First-principles data

With DFT (r2SCAN), we obtain for Ca1 K2 O8 S2 [#166] a compression modulus of 52 GPa.

Calculations on a (100)-oriented Bi2 Ir1 surface [#205] with DFT (r2SCAN) yield a surface energy of 0.43 J/m^2.

With r²SCAN+U, we obtain for TiVO3 [R3c] a shear modulus of 83 GPa and a Young's modulus (Y) of 217 GPa.

Calculations on La2 Os3 Zn1 [#194] with DFT (r2SCAN) yield a magnetic moment of 0.00 μB per atom.

With DFT (r2SCAN), we obtain for Sc1 Si6 Ti2 [#63] a volume of 15.0 A^3/atom.

Calculations on Br8 Pb1 Rb6 [#148] with hybrid DFT (HSE06) yield a calculated smallest direct gap of 4.99 eV and a calculated electronic band gap Eg with SOC included of 4.10 eV.

Calculations on Ba3 Cl1 Ga1 Te4 [#140] with r²SCAN+rVV10 yield a compression modulus of 34 GPa.

Calculations on O12 Te3 Y2 [#60] with hybrid DFT (HSE06) yield a volume of 20.9 A^3/atom.

Calculations on a (111)-oriented Bi2 Ge1 O5 surface [#36] with DFT (r2SCAN) yield a surface energy of 0.87 J/m^2.

Calculations on Si4 Ta1 [#21] with DFT (r2SCAN) yield a magnetic moment of 0.00 μB per atom.

With DFT (r2SCAN), we obtain for Al1 F1 O4 W1 [#15] a hole self-trapping energy of 0.50 eV and a position of the hole polaron level relative to the valence band edge of 1.54 eV.

Calculations on Lu1 O4 Pa1 [#166] with DFT (r2SCAN) yield a shear modulus of 96 GPa and a Young's modulus (Y) of 249 GPa.

With the study of doping limits (r²SCAN+rVV10, against HSE06's band edges), we obtain for Mo1 Te4 W1 [#187] a VBM-referenced Fermi energy at the hole-doping limit of -1.17 eV and an n-type doping limit below the conduction band minimum of -0.71 eV.

With DFT (r2SCAN), we obtain for TiO [C2/m] a formation energy from the elements of -2.73 eV/atom. In experiments on TiO (phase not stated), the formation enthalpy is -124.15 kcal/mol, or -2.6918 eV/atom (298 K).

With DFT (r2SCAN), we obtain for Nb2CuZn2Al [C2/m] a shear modulus of 101 GPa and a Young's modulus (Y) of 251 GPa.

Calculations on Li2Ti5B12 [R-3m] with r²SCAN+rVV10 yield a magnetic moment of 0.00 μB per atom.

With hybrid DFT (HSE06), we obtain for Gd1 Mg11 N1 O35 Si12 [#6] a calculated band-gap energy of 5.40 eV.

With DFT (r2SCAN), we obtain for LaPdGe [I41md] a compression modulus of 94 GPa.

Calculations on Be2 Ga1 N4 P1 [#31] with DFT (r2SCAN) yield a volume of 8.6 A^3/atom.

Calculations on Mn13Ge2I24 [P-1] with r²SCAN+U+rVV10 yield a volume of 34.1 A^3/atom.

Calculations on a (0001)-oriented B1 Ir2 surface [#194] with DFT (r2SCAN) yield a work function of 5.21 eV.

With r²SCAN+rVV10, we obtain for Rb2PdPtS3 [Fmmm] a magnetic moment of 0.00 μB per atom.

With DFT-PBEsol, we obtain for A15 Mo3Ir a volume of 15.1 A^3/atom.

Calculations on BiGe3Te4 [Pm] with optB86b-vdW yield a magnetic moment of 0.00 μB per atom.

With DFT (r2SCAN), we obtain for BaPd2GeSi [Cc] a formation energy from the elements of -0.73 eV/atom.

With DFT (r2SCAN), we obtain for a (10-10)-oriented Ga2 Ir1 La6 surface [#189] a work function of 2.44 eV.

Calculations on ZnAl2O4 (zinc aluminate) [#160] with hybrid DFT (HSE06) yield a calculated band-gap energy of 5.41 eV.

Calculations on Hf1 N2 Ra1 [#33] with r²SCANh yield a formation energy from the elements of -1.43 eV/atom.

Calculations on the (001) surface of SrCoGe2 [Cmcm] with DFT (r2SCAN) yield a surface energy of 0.91 J/m^2.

Calculations on AgFe2F7 [P-1] with hybrid DFT (HSE06) yield a calculated smallest direct gap of 2.27 eV.

With DFT (r2SCAN), we obtain for the (10-10) surface of eta-MgZn2 [P63/mmc] a surface energy of 0.92 J/m^2.

With DFT (r2SCAN), we obtain for the (010) facet of CsBiMo2O8 (cesium bismuth molybdate) [#49] (remark: may be polar) a surface energy of 0.97 J/m^2.